1. NbMoC2 in P63/mmc: r2SCAN meta-GGA ρ 8.23 g cm⁻³, E_compound − E_competing phases 112 meV atom⁻¹, atomisation energy per atom 7.11 eV/atom, DOS at the Fermi level 0.54 per eV per atom
2. TiSCl in Pmmn: vdW-DF3-opt2 mean atomic volume 19.2 Å³ per atom
3. TiNb8C8 in P-31m, wavelength: 633, thickness: 10: DFT (PBEsol) mean absorption cross section per unit volume of a small sphere in water at wavelengths from 400 to 700 nm 15.4 μm² per μm³, mean absorption cross section per unit volume of a small sphere in water at wavelengths from 700 to 1350 nm 3.9 μm² per μm³, avg. imaginary dielectric constant from band-to-band transitions (800–2500 nm) 60.2
4. Sr2Ca2InSb in P2_1/m: HSE06 hybrid DFT theoretical direct gap Eg^dir 0.06 eV
5. Rh2BeH2 in P4/mmm: r2SCAN meta-GGA heat of formation -0.23 eV/atom
6. In9Ta4F24 in P-1, wavelength: 633, thickness: 10: r2SCAN+rVV10, for the best-conducting or the mean polarisation Epl of the lowest plasmon mode (best-conducting or average polarization) 3.76 eV
7. SrCO3 in P6_3mc: r2SCAN meta-GGA maximum thickness-mode coupling k_t² for longitudinal bulk acoustic waves 8.9 %, maximum longitudinal piezoelectric strain coefficient 8.0 pC/N, piezoelectric coefficient e33 along the direction of its maximum 0.62 C m⁻², g33,max 131.0 mV m/N, piezoelectric d coefficient for hydrostatic loading 9.9 pC/N, maximum shear piezoelectric coefficient 5.1 pC/N
8. CuHgSeBr in Pmma: HSE06 hybrid DFT theoretical VBM–CBM gap 1.81 eV
9. Bi2InPSe3 in P3m1: rev-vdW-DF2 E_compound − E_competing phases 72 meV atom⁻¹
10. Sr2BrCl3 in Pn-3m: r2SCAN+rVV10 magnetic moment 0.00 μB/atom
11. LaCu3SbS2 in Ama2: r2SCAN meta-GGA magnetic moment 0.00 μB/atom
12. NiSi4 in R-3m: r2SCAN meta-GGA magnetic moment 0.00 μB/atom
13. LuBeF5 in P4/n: r2SCAN, of the electrons alone, at long wavelengths refractive index 1.427, optical anisotropy Δn 0.008
14. KNiP in I4/mmm: DFT (PBEsol) mean atomic volume 22.5 Å³ per atom
15. PdP4S3 in I-43m: r2SCAN+rVV10 lowest optic-mode frequency ω_opt,min 40 cm-1, wavenumber of the highest vibrational mode at the Brillouin zone center with TO–LO splitting 529 cm-1
16. NaAu3Se2 in P-3m1: r2SCAN meta-GGA ρ 7.96 g cm⁻³, E_compound − E_competing phases 82 meV atom⁻¹, atomisation energy per atom 3.06 eV/atom